DFT results

transition-state theory on r2SCAN+rVV10 predicts that the reaction O-H* + HfCp2Cl2 → O-Hf(C5H5)Cl2* + CpH (HfCp2Cl2 = dichlorobis(cyclopentadienyl)hafnium) on amorphous SiO2 with 4.1 OH per nm² (1.45 nm² cell, gas at 10 Pa) (remark: this method missed its lab check on sticking probabilities; a higher saddle may lie on the way; includes a surface proton's move; one patch of a glass that a learned potential made; the adsorbed and transition states count from slightly different forms of the surface; the slab has a lower form; with estimated vibrations) has a log10 of the net rate per site in s⁻¹ at 150 °C, ignoring competing reactions of -3.8, a log10 of the net rate per site in s⁻¹ at 250 °C, ignoring competing reactions of -3.4, a log10 of the net rate per site in s⁻¹ at 350 °C, ignoring competing reactions of -3.4 and a log10 of the net rate per site in s⁻¹ at 450 °C, ignoring competing reactions of -3.3.
r2SCAN+rVV10 predicts that a free-standing (-111) film of 5 cation layers cut from monoclinic (P21/c) HfO2 (in-plane lattice relaxed, with areas as cut, bare) (remark: not checked against measurements; the k-mesh can miss a band edge) has an EA (bulk band edge, mean of both faces) of 2.72 eV.
r2SCAN molecular dynamics predicts that one impact of a neutral 8 eV He atom on pristine W(100) (θ = 0° from the surface normal, impact parameter b = 0.77 Å (W, top layer) and 1.23 Å (W, depth 1.5 Å), T_slab = 0 K, depth = 0 at the topmost host atom, negative above) (remark: one trajectory, not a mean) has a nearest-neighbor distance of the projectile at t = 20.1 fs of 1.99 Å, a nearest-neighbor distance of the projectile at t = 23.9 fs of 2.55 Å, a nearest-neighbor distance of the projectile at t = 31.1 fs of 2.17 Å, a nearest-neighbor distance of the projectile at t = 37.9 fs of 2.53 Å, a nearest-neighbor distance of the projectile at t = 41.3 fs of 2.93 Å and a nearest-neighbor distance of the projectile at t = 48.1 fs of 3.93 Å.
r2SCAN+rVV10//rev-vdW-DF2 gives CH3F adsorbed on Al-terminated θ-CuAl2(001) (remark: the same calculation in rev-vdW-DF2 missed its lab check on binding energies) a harmonic Gibbs free energy of adsorption at 10 Pa and 200 °C of 0.71 eV, a harmonic Gibbs free energy of adsorption at 10 Pa and 300 °C of 0.91 eV and a harmonic Gibbs free energy of adsorption at 10 Pa and 400 °C of 1.10 eV.
r2SCAN+rVV10 predicts that the reaction Si-Si + H2 → Si-H + H-Si of one molecule with one Si-Si bond in hydrogenated amorphous silicon carbide (SiC:H) with 42% H (modelled as Si40C44H60) (at one 2.4 Å bond picked as typical, with the attacked Si bonded to 3 C and 1 Si, and the leaving Si to 1 H, 1 C and 2 Si at angles of 106°, 107° and 115° to the bond, with the molecule beside it, before it reacts) (remark: the glass is a bond-switching model) has an interatomic distance between the attacked and leaving silicon atoms of 2.40 Å, an interatomic distance from the attacked Si center to the attacking H of the reacting molecule of 4.39 Å, a r(attacking H···transferred H) of 0.75 Å and a leaving Si–transferred H separation of 4.74 Å.
HSE06 on r2SCAN geometries predicts that an O atom (bonded to 2 In and 1 Ga; 3.30 Å from the defect) at interstitial H (charge +1; as a hydroxyl; nearest metals Zn at 2.5 Å, In at 2.8 Å, In at 2.8 Å, Ga at 3.0 Å and In at 3.1 Å) in amorphous InGaZnO4 (cooled at 270 K/ps) (remark: such values missed their lab check; a learned potential made the glass) has a ¹⁷O quadrupolar coupling constant C_Q of 5.18 MHz.
optB88-vdW//rev-vdW-DF2 gives the reaction Ru(CH2CCH2)* → Ru* + CH2CCH2* on Ru(0001) (remark: the same calculation in rev-vdW-DF2 missed its lab check) an activation barrier relative to the adsorbed reactant of 0.21 eV.
r²SCAN gives the (001) surface of magnesium difluoride in P4_2/mnm (rutile-type structure, 18.2 Å slab, relaxed in the 1×1 cell, cut between atomic planes 1.52 Å apart, with Mg and F outermost on both sides, for the Mg atom 1.42 Å below the outermost atom) an out-of-plane displacement Δz from the bulk site (positive outward) of 0.13 Å, a lateral displacement relative to the bulk-terminated position of 0.00 Å, a Bader charge of 1.73 e and a closest Mg-F contact of 1.955 Å.
r2SCAN-D4//rev-vdW-DF2 predicts that gaseous TiC6Cl2H14O2 in the saturated vapor over solid Ti2(OiPr)4Cl4 (molecular solid crystallizing in P21/c, primitive cell containing 2 formula units) (remark: the same calculation in rev-vdW-DF2 missed its lab check on differences between like compounds; melting and decomposition are ignored; this method overstates metal-organics' vapor pressures, on average over tenfold; a very soft mode may overstate the entropy and pressure) has a vapour-phase mole fraction at the temperature where the vapour pressure reaches 1 Torr of 1.
r2SCAN ΔSCF on r2SCAN+rVV10 geometries predicts that a surface Mo atom (bonded to 10 Mo, and to N of the adsorbate; 0.1 Å above the adsorbate-free surface's top heavy atom) beside reacted SiMe3(NMe2) (split into C4H12NSi (on Mo) and CH3 (on Mo)) on bare Mo(110) (coverage 0.89 per nm²) (remark: its lab check passed, but had no case like this; other products may be lower) has a Mo 3d5/2 BE (vs. EF, one-point calibration to experiment) of 227.78 eV, a Mo 3d5/2 binding energy shift relative to the substrate peak of -0.12 eV, a Mo 3d5/2 initial-state shift vs. the substrate line of 0.02 eV and a final-state contribution to the Mo 3d5/2 core-level shift relative to the substrate peak of -0.14 eV.
r2SCAN+rVV10 gives perovskite SrTiO3:Ba (1 Ba_Sr per 4 f.u.) ((001) film at -2% biaxial strain, space group Cmm2, pseudocubic axes a ≤ b) (remark: not checked against measurements; for one orientation of the dopants; its symmetry isn't settled; omits the quantum motion that keeps real SrTiO3 non-polar; includes local shifts around the defects) an average polar shift of Ti in the a direction of 0.000 Å, a site-averaged Ti polar displacement δb of 0.000 Å and an average polar displacement of Ti along c of 0.151 Å.
PBE0-D3(BJ) predicts that the gas-phase reaction AlFI2 → AlFI + I (remark: not checked against measurements) has a ΔH_298K of reaction of 319.8 kJ mol⁻¹ and a ΔS_rxn (298 K, 1 bar) of 136 J/(mol K).
PBEsol + non-self-consistent spin-orbit coupling on rescaled r2SCAN geometries gives a free-standing (100) slab, 0.43 nm thick, of dimolybdenum nitride in I4_1/amd (conduction along [010] at 300 K, 2 atomic planes thick) (remark: not checked against measurements) a Sharvin conductance per unit width of 6.16 G₀/nm, a Sharvin conductance per unit area of 1.13 ×10¹⁵ S/m², a conductance per unit cross section relative to bulk in the ballistic limit of 1.20 and a bulk-normalized conductivity (CRTA, same τ as bulk) of 1.02.
RPBE gives an ordered alloy with B on 1 of 8 Al sites in AlN in P63mc (wurtzite structure, neutral Al7BN8 cell of symmetry P3m1) a mean lattice parameter ⟨a⟩ (host-cell basis) of 3.086 Å and an average lattice parameter c referred to the host unit cell of 4.928 Å.
rev-vdW-DF2//r2SCAN+rVV10 gives the etch step (*N)2(*NH)SiF + H2O(g) → (*N)(*NH)SiF(OH) + *NH (H2O breaking the Si-N back bond (to *N)) on a-Si3N4 with 4.3 NH2/nm² and 4.3 NH/nm² (reacting Si: initial d(Si-F) = 1.61 Å, d(Si-N) = 1.70, 1.78, 1.82 Å, 1.82 Å bond broken, 1.16 nm² supercell) (remark: not checked against measurements; one patch of a glass that a learned potential made; one site of one small amorphous model; the surface is metastable, as it has a lower form) a binding energy of the reactant to the surface (negative if bound) of -0.72 eV.
ωB97M-V//ωB97X-D3(BJ) gives the H-loss channel forming OSFO2⁻ in DEA to gaseous FSO3H (parent molecule: fluorosulfonic acid) (remark: not checked against measurements) a thermochemical threshold at 0 K of -0.52 eV.
LAK + Boltzmann transport with a constant relaxation time gives CGeTi2 MAX phase (crystal structure from r2SCAN) (remark: the same calculation in r2SCAN missed its lab check on Hall coefficients for a constant mean free path; a component's sign depends on the scattering that is assumed) an ordinary Hall coefficient R0 at 295 K in a weak field parallel to a (negative for electron-like carriers) of -3.67 ×10⁻¹⁰ m³/C, a RH (ordinary, B → 0, B ∥ c, T = 295 K, negative if electron-like) of -1.05 ×10⁻¹⁰ m³/C and an ordinary ⟨RH⟩ (295 K, B → 0, orientation average) of -2.80 ×10⁻¹⁰ m³/C.
optB88-vdW on rev-vdW-DF2 geometries gives an ordered monolayer of the alkyne C8H6 (Si-H* + R-C≡CH → Si-CH=CHR*, R = phenyl) on H/Si(111) (1 ML, on-top sites) (3.13 molecules per square nanometre, with 2 in the computational cell) (remark: not checked against measurements) an energy change per molecule on reaction of the gas with the uncoated surface (negative if energy is released) of -2.45 eV.
r2SCAN+rVV10 on rev-vdW-DF2 geometries gives an ordered monolayer of the carboxylic acid C7H6O2 (R-COOH → RCOO* + H*, R = phenyl, H* on a surface anion) on bare anatase TiO2(101) (3.45 molecules per nm², 2 per cell) (remark: this kind of calculation missed its lab check; such changes were mostly too negative) a ΔWF upon coating (vacuum-level offset, band bending not included) of -1.52 eV.
r2SCAN+rVV10 gives monoclinic (P21/c) HfO2 with Al on 6.25% of the cation sites and Ta on 6.25% of the cation sites (clamped to the polar phase's (001) plane at 0% biaxial strain, in its own lowest orientation, one quasi-random Hf28Al2Ta2O64 cell) a Bader charge of Al (average) of 2.60 e, a Bader charge of Hf (average) of 2.72 e, a Bader charge of Ta (average) of 3.04 e and a Bader charge of O (average) of -1.37 e.
r2SCAN+rVV10 predicts that the reaction O-H* + MoCp2H2 → O-MoH(C5H5)2* + H2 (MoCp2H2 = bis(cyclopentadienyl)dihydridomolybdenum) on m-ZrO2(-111) hydroxylated with 4.5 bridging OH nm⁻² (1.33 nm² supercell) has a H-H separation at the saddle point (bond formed in the reaction) of 0.78 Å, a Mo–O separation at the saddle point for the bond that forms of 2.88 Å, an O–H separation at the saddle point for the bond that breaks of 1.81 Å, a Mo–H separation at the saddle point for the bond that breaks of 2.31 Å and a lower limit on the imaginary-mode wavenumber at the TS of 522 cm-1.
r2SCAN-D4//ωB97X-D3(BJ) predicts that the gas-phase DEA channel Ni(CO)3(NH3) + e⁻ → Ni(CO)3⁻ + NH3 (remark: not checked against measurements) has a thermochemical threshold at 0 K of -0.68 eV.
transition-state theory on PBEsol with r2SCAN+rVV10's prefactor predicts that a single Si adatom on Cu(100) (remark: the same calculation in r2SCAN+rVV10 missed its lab check on barriers) has a jump rate per path along the easiest diffusion direction at 25 °C of 0.00074 s⁻¹, a jump rate per path along the easiest diffusion direction at 100 °C of 1.2 s⁻¹, a jump rate per path along the easiest diffusion direction at 250 °C of 5600 s⁻¹ and a jump rate per path along the easiest diffusion direction at 400 °C of 600000 s⁻¹.
r2SCAN+rVV10 predicts that the reaction [C4H10O3Si]H* + MoO2Cl2 → [C4H10O3Si]MoO2Cl* + HCl at a full inhibitor layer of butyltrihydroxysilane (bound by Si(nBu)(OH)3 + OH* → SiC4H11O3* + H2O; 3.6 per nm²) on amorphous Al2O3 with 7.2 OH per nm² (1.11 nm² cell) (remark: an unconfirmed saddle; one patch of a glass that a learned potential made; the slab has a lower form) has a qB(reacting O, TS) from Bader charge analysis of -1.40 e, a qB(reacting H, TS) from Bader charge analysis of 0.51 e, a qB(reacting Mo, TS) from Bader charge analysis of 2.55 e and a qB(reacting Cl, TS) from Bader charge analysis of -0.52 e.
r2SCAN-D4//PBE0-D3(BJ) gives the gas-phase reaction Rh(allyl)(cod) → Rh(allyl) + cod (cod: 1,5-cyclooctadiene) (remark: not checked against measurements) a bond dissociation energy at 298 K (as an enthalpy) of 316.1 kJ mol⁻¹.
r2SCAN-D4//ωB97X-D3(BJ) predicts that the gas-phase dissociative ionization e⁻ + TiCl2(NEtMe) → TiCl(NEtMe) + Cl⁺ + 2 e⁻ (remark: not checked against measurements) has a thermochemical threshold at 0 K of 18.00 eV.
B2GP-PLYP-D3(BJ)//ωB97X-D3(BJ) gives the gas-phase dissociative ionization e⁻ + 2-C5F8 → CF3CCCF2 + CF3⁺ + 2 e⁻ (parent molecule: octafluoro-2-pentyne) (remark: this method's mean absolute error is over its lab check's limit) a thermochemical threshold at 0 K of 12.63 eV.
r²SCAN gives Se_As in ZB indium monoarsenide (q = +1) a selenium–indium distance for the 4 closest indium neighbors of 2.77 Å.
r2SCAN on r2SCAN+rVV10 geometries predicts that the reaction Si-H + H2 → Si-H + H2 of one molecule with one Si-H bond in hydrogenated amorphous silicon nitride (SiN:H) with 20% H (modelled as Si44N62H26) (at one 1.48 Å bond picked for a low transition state, with the attacked Si bonded to 1 H and 3 N, and the leaving H to 1 Si) (remark: not checked against measurements; the glass is a bond-switching model) has an encounter complex energy relative to the infinitely separated molecule and glass of -0.07 eV.
rev-vdW-DF2//r2SCAN+rVV10 predicts that the etch step (*Ge)SiCl3 + *Ge-Cl → *Ge-*Ge + SiCl4(g), where the two that stay were already bonded before the step (SiCl4 leaving, with a neighbour's Cl; once the site has reacted with 2 HCl) on Cl-covered Si0.5Ge0.5(100) surface (2×1, 1 Cl on each dimer atom) (initial d(Si-Cl) = 2.03, 2.03, 2.04 Å and d(Si-Ge) = 2.43 Å at the reacting Si, 2.43 Å bond broken, cell area 1.22 nm²) (remark: r2SCAN+rVV10 missed its lab check on barriers; includes the strain of a crowded layer; one random arrangement of the alloy) has an activation barrier of 0.94 eV.
r2SCAN+rVV10 predicts that Mo-site Ti paired with a neighbouring Se vacancy in free-standing ML 2H-MoSe2 has a thermodynamically stable charge state with the Fermi level at mid-gap of -1 e.
optB88-vdW//rev-vdW-DF2 gives an adlayer of NH3 on Ni/Si-terminated NiSi(111) (1.16 nm² cell) (remark: not checked against measurements) a coverage-averaged adsorption energy at 0.9/nm², per adsorbate, negative when stable of -1.13 eV.